DFT results

At the PET-OMAD-S (machine-learned potential) level, TiTa2MoAl8 (Imm2) shows a minimum optical phonon frequency ω_min at the Γ point (imaginary modes negative) of 86.08 cm⁻¹.